compound; symmetry; functional; result
Sr2Ni2O5; Amm2; r²SCAN+U; energy of formation -1.85 eV/atom
Li7MgN3; Amm2; r2SCAN; "density 1.44 g/cm³; energy above competing phases 27 meV/atom; cohesive energy 2.97 eV/atom"
Sr2Pd2Cd; Immm; r2SCAN; "shear modulus 23 GPa; Young's modulus 60 GPa"
Gd2RhAs2; P6_3/mmc; r2SCAN; volume 22.5 Å³/atom
Mg2Ni6BH; Fm-3m; PBEsol; volume 10.3 Å³/atom
Cr2SbO3(BO3); R3; HSE06; calculated band gap 4.43 eV
V3Ga; Fm-3m; PBE; energy of formation -0.13 eV/atom
Cs2TeI6; Fm-3m; DD-RSH-CAM with spin-orbit coupling; calculated excess of the least direct gap over the band gap by DD-RSH-CAM 0.28 eV